DFT results

compound; space group; case; functional; result
Na-doped SnSe (10^18.85 cm⁻³) grown at 460 °C with an anion share of 1; -; -; VASP (PBEsol with hybrid band edges); "log10 of the holes per cm³ 19.04; log10 of the compensating charge per cm³ 13.64; supersaturation -0.314 eV"
BaMg2Pt2; I4/mmm; (103) surface; r²SCAN; work function 3.1 eV